- Bi₂CdS₄ [#227]: r²SCAN+rVV10 atomic volume 26.6 Å³ per atom
- ZnSnN₂ (zinc tin nitride) [#115], (100)-oriented surface: r2SCAN (remark: may be polar) E_surf 1.95 J/m2
- Sc₃GeS₂ [#139]: r2SCAN shear modulus μ 60 GPa, Young's modulus 148 GPa
- AlTaN2 [P3m1]: r2SCAN (remark: the magnetic order is undecided) magnetic moment per atom 0.04 μB/atom
- CdS2 [P-421m]: G₀W₀@r²SCAN (with r²SCAN's spin-orbit coupling added) minimum vertical band gap from one-shot GW with spin-orbit coupling 3.00 eV, computed G₀W₀+SOC gap difference E_g(direct) − E_g(fundamental) 0.22 eV
- ludwigite-type Mg₂InO₂(BO₃), (201)-oriented surface: r²SCAN+rVV10 (remark: may be polar) E_surf 1.44 J/m2
- NiAl₆TiO₁₂ [#148]: r2SCAN E_form -3.06 eV per atom
- CuCrO₄ (copper(II) chromate) [#63], (112)-oriented surface: r²SCAN+U+rVV10 E_surf 0.58 J/m2
- Mn₂TiO₆ [#136], neutral missing O atom: r2SCAN vacancy-induced change in total magnetic moment 0.00 Bohr magnetons
- Co3Al3Si [R-3m], (11-23) surface: r2SCAN E_surf 1.97 J/m2
- LiAlTiO₄ [#91]: r2SCAN magnetic moment per atom 0.00 μB/atom
- Ti2GaAl4Ge [C2/m], (112) surface: r2SCAN vacuum work function 4.23 eV
- MgS (magnesium sulfide) [#194]: r²SCAN+rVV10 computed band gap E_g 3.73 eV
- Ni₅SiO₇ [#12]: r²SCAN+U average surface energy of the equilibrium crystal shape 0.78 J/m2, proportion of the equilibrium particle surface occupied by the dominant facet type 63 %, degree of flatness of the equilibrium particle shape 2.93
- Sr₃Ti₄O₁₁ [#65], (010)-oriented surface, on: cation: r2SCAN energy change upon NH₃ adsorption on a metal or metalloid ion -1.05 eV
- Co₂O(PO₄) [#141], (001)-oriented surface: r2SCAN r²SCAN adsorption energy of H₂O -0.95 eV, r²SCAN adsorption energy of NH₃ -1.29 eV, E_ads(H₂O) − E_ads(NH₃) (r2SCAN) 0.34 eV
- Rb3Sc8S12 [C2/m]: r2SCAN mass density 3.34 g cm⁻³, energy relative to the most stable decomposition products 12 meV/atom, cohesive energy of the solid 5.13 eV per atom, DOS at E_F 0.28 per eV per atom
- BaB₂C₅ [#5]: r²SCAN+rVV10 E_form -0.25 eV per atom
- Nb2FeB2 [P4/mbm]: r2SCAN shear modulus μ 169 GPa, Young's modulus 414 GPa
- ordered Mg₀.₇₅Cd₀.₂₅Se [#215], neutral missing Mg atom: r²SCAN+rVV10 vacancy-induced change in total magnetic moment 0.00 Bohr magnetons
- CaAlB3O7 [Cmme]: r2SCAN K_0 198 GPa
- ZnVO₃F [#12]: HSE06 computed band gap E_g 4.09 eV
- GaAsO4 [P21/c]: r²SCAN+rVV10 DOS effective mass of electrons m_de 0.29 m0, density of states effective mass of holes m_dh 1.45 m0, minimum interband spacing to the next-higher band over near-edge electron states 3.89 eV, m*_e along the lightest axis 0.25 m0, m*_e along the heaviest axis 0.35 m0, energy separation between the CBM and the opposite-spin conduction band edge 0.00 eV
- LaMo₆Te₈ [#148], (101̄1)-oriented surface, slab: large: learned potential, on a structure that it relaxed and DFT didn't MLIP adsorption energy of C (MLIP-relaxed structure, no DFT relaxation) 4.86 eV, MLIP adsorption energy of O (MLIP-relaxed structure, no DFT relaxation) 0.81 eV, E_ads(C) − E_ads(O) from an MLIP (MLIP-relaxed structure, no DFT relaxation) 4.04 eV
- CaMg₃Se₄ [#123]: HSE06 computed band gap E_g 2.40 eV
- Np₂Te₃ (neptunium sesquitelluride) [#62]: HSE06 computed band gap E_g 0.00 eV
- BeZnAsI [P3m1]: r²SCAN+rVV10 E_form -0.20 eV per atom
- Sr₃(AsO₄)₂ (strontium arsenate) [#166]: HSE06 N_v*K* (electrons, HSE06) 1, effective mass m* of electrons along the axis of smallest mass from the HSE06 hybrid functional 0.41 m0, effective mass m* of electrons along the axis of largest mass from the HSE06 hybrid functional 0.42 m0, smallest HSE06 direct gap between the first and second conduction bands near the band edge 1.27 eV, assured electron complexity factor (HSE06) 1, assured conduction-band density of states effective mass at the HSE06 level 0.41 m0
- Ba₉Sc₂Hf₆O₂₃F₂ [#139]: r2SCAN mass density 7.40 g cm⁻³, energy relative to the most stable decomposition products 0 meV/atom, cohesive energy of the solid 6.79 eV per atom
- BaLaMgSbO₆ [#7], (111̄)-oriented surface: r2SCAN E_surf 1.33 J/m2
- InVO₂F₄ [#13], (100)-oriented surface: HSE06, as a correction to r²SCAN+rVV10 IP_HSE06 9.43 eV, EA (HSE06, most stable surface) 6.15 eV
- OsBeSi [#151], (21̄1̄1)-oriented surface: r2SCAN E_surf 2.51 J/m2